β-Si3N4(0001) with 6.0 × 10¹⁴ NH2/cm² and 6.0 × 10¹⁴ NH/cm², etch step (*N)2SiF2 + HCl(g) + NH3(g) → (*N)SiClF2 + *NH + NH3(g) (HCl breaking the Si-N back bond, with NH3 as the proton's relay; once the site has reacted with 1 HF; the site also has a dative bond to *NH2), A_cell = 1.50 nm² | RPBE//r²SCAN+rVV10 (remark: not checked against measurements; a proton is already shared or passed in the adsorbed state) | ΔE_ads of the co-adsorbed reactant pair (negative if favorable): -0.73 eV
OH-terminated SiO2(101) (α-cristobalite, single silanols, 4.9 OH nm⁻²), etch step (*NH)SiF(CH3)2 + HF(g) + H2O(g) → *NH2 + H2O(g) + SiF2(CH3)2(g) (HF breaking the last Si-N back bond, with H2O as the proton's relay), A_cell = 1.63 nm² | HSE06-D3(BJ)//r²SCAN+rVV10 with a ωB97M-V cluster correction (remark: not checked against measurements) | ΔE_ads of the co-adsorbed reactant pair (negative if favorable): -1.24 eV | reaction energy from separated reactants to separated products: -0.49 eV | reaction energy ΔEr (free reactants to adsorbed products, desorption excluded): -1.43 eV | combined desorption energy of the two volatile products: 0.95 eV